Calculated properties

[r2SCAN] A15 Cr3Rh, substitutional calcium on the chromium site (Ca_Cr), 1 in 24 (remark: doubtful): lattice constant a = 4.826 Å, mean distance from the doped site to its 14 nearest neighbours = 2.925 Å, change in volume per atom = 15.92 %
[HSE06] LaFeSnN (P4/nmm): computed band gap = 0.0 eV
[rVV10] TaMoReSe6 (Cm): volume = 22 Å³ per atom
[HSE06] Cr3Si-type V3Ge, substitutional arsenic on the germanium site (As_Ge), 1 in 8: substitution energy = -0.8 eV
[r2SCAN+rVV10] CoPdSi (P4/nmm), neutral antisite silicon on the palladium sublattice (Si_Pd), 24-atom cell: density of states within about 0.4 eV of the Fermi level = 0.588 states/eV per atom
[PBEsol] La2AuZn4Al3 (P-4m2): density of states within about 0.4 eV of the Fermi level = 0.483 states/eV per atom
[r2SCAN+rVV10] Ir5Sn7 (I4mm), substitutional cobalt on the iridium site (Co_Ir) (9-fold site), 1 in 15: density of states within about 0.4 eV of the Fermi level = 0.351 states/eV per atom
[HSE06] Y3MoO6 (R-3), substitutional tungsten on the molybdenum site (W_Mo) (site 2 of 2), 1 in 4: computed widest gap near the Fermi level = 2.541 eV, computed gap between filled and empty levels = 2.541 eV, largest spin moment on one atom = 2.008 μB
[rVV10] titanium monotelluride (P4/nmm), neutral interstitial nitrogen (N_i), 32-atom cell, Te-rich: defect formation energy = -1.3 eV
[PBEsol] Co2B (I4/mcm), Zn substituting for Co, 1 in 16: substitution energy = 0.6 eV
[PBEsol] BaSrCa2Zn4Sn4 (C2/m): volume = 26 Å³ per atom
[OFR2] 4Hc-TaSe2 (P63mc), I substituting for Se (site 2 of 4), 1 in 24 (remark: doubtful: it includes the strain energy of another functional's geometry): substitution energy = 0.2 eV
[r2SCAN] Hf3Ge2 (P4/mbm), (101) surface, 8.1 Å film: work function = 3.9 eV
[r2SCAN] Ag7Cu (Cmmm): density of states within about 0.2 eV of the Fermi level = 0.235 states/eV per atom
[r2SCAN] Ge3Si (Pmc21): lattice constant a = 3.947 Å, lattice constant b = 6.837 Å, lattice constant c = 6.525 Å
[LDA] BaMgAg2In2 (C2/m), Sr substituting for Ba, 1 in 4 (remark: doubtful: it includes the strain energy of another functional's geometry): substitution energy = 0.1 eV
[r2SCAN+D3(BJ)] Mo3IrPt2 (P2/m), (100) surface, 4.9 Å film: density of states within about 0.2 eV of the Fermi level = 0.735 states/eV per atom
[r2SCAN] Mg6ZnAl (P3m1), neutral antisite magnesium on the zinc sublattice (Mg_Zn), 72-atom cell: density of states within about 0.4 eV of the Fermi level = 0.370 states/eV per atom
[HISS] Ga5P2AsSb2 (Imm2): computed band gap = 1.2 eV
[PBEsol+SOC] Ti2Fe3Pt4 (C2/m), (001) surface, 7.7 Å film: work function = 4.4 eV
[SevenNet-l3i5 (machine-learned potential)] stannite Ag2CdGeSe4, substitutional mercury on the silver site (Hg_Ag), 1 in 8: substitution energy = -0.1 eV
[HSEsol+SOC] KGeTe3 (P-1), (001) surface, 19.6 Å film: computed band gap = 0.3 eV
[PET-MAD-S 1.6 (machine-learned potential)] YAg2Al2 (Cmme), substitutional zinc on the aluminum site (Zn_Al) (5-fold site), 1 in 12: substitution energy = 0.3 eV
[r2SCAN] NbAg2 (P6/mmm): density of states within about 0.4 eV of the Fermi level = 0.377 states/eV per atom
[r2SCAN+SOC] Zr3Ti3NiSb2 (P31m), substitutional silver on the titanium site (Ag_Ti), 1 in 9: density of states within about 0.4 eV of the Fermi level = 0.834 states/eV per atom
[PBEsol] Mg8Au3Sn2 (Cmmm), (010) surface, 6.8 Å film: surface energy = 0.8 J/m²
[rVV10] Ti5RhPd4 (P4/mmm): computed band gap = 0.0 eV
[WC] Cd4SeSPo2 (I-4): energy of formation = -0.3 eV per atom
[HSE06] Ti2AlC MAX phase (P63/mmc), O substituting for C, 1 in 8: density of states within about 0.4 eV of the Fermi level = 0.292 states/eV per atom
[r2SCAN] RuSn2 (I4/mcm), substitutional zinc on the tin site (Zn_Sn), 1 in 16: density of states within about 0.4 eV of the Fermi level = 0.606 states/eV per atom
[r2SCAN+SOC] Pd12Ag3Ge (P4/mmm), neutral antisite germanium on the silver sublattice (Ge_Ag) (site 2 of 2), 32-atom cell: density of states within about 0.4 eV of the Fermi level = 0.748 states/eV per atom
[MACE-MPA-0+D3(BJ) (machine-learned potential)] Ba2SnTiO6 (Fm-3m), neutral vacant oxygen site (Va_O), 40-atom cell, from the pure elements: defect formation energy = 4.3 eV